Computed values

1. Fr2LiCrCl6 (space group P-3m1, No. 164): r2SCAN+U+rVV10 m_e* in the ab plane 5.0 m0
2. Ba3Mo2O6N2 (space group R-3m, No. 166): r2SCAN meta-GGA m_e* in the ab plane 1.8 m0, m_e* along c 1.1 m0
3. RbCeMnS3 (space group Cmcm): r2SCAN+rVV10 m_e* along c 1.8 m0, electron effective mass along [100] 25 m0, effective mass of electrons along the crystallographic b axis 46 m0
4. CaCe2I6 (space group C2/m, No. 12): r2SCAN+rVV10 effective mass of electrons along the crystallographic b axis 12 m0
5. WBrCl3 (space group P-1, No. 2): r2SCAN+U+rVV10 effective mass of electrons along the crystallographic b axis 1.3 m0, conduction-band effective mass at 20° from the a axis 46 m0
6. NaNbF5 (space group C2/c, No. 15): r2SCAN meta-GGA m_e* along c 2.6 m0
7. MgHg2Cl6 (space group P-1): r2SCAN+rVV10 electron effective mass m_e* at 31° to [1−11] 0.40 m0, electron effective mass m_e* at 5° to [011] 0.58 m0, electron effective mass m_e* at 35° to [11−1] 0.62 m0
8. C8H8OS (space group P21/c, No. 14): r2SCAN+rVV10 conduction-band effective mass at 8° from the a axis 3.0 m0, electron mass transverse to that direction 18 m0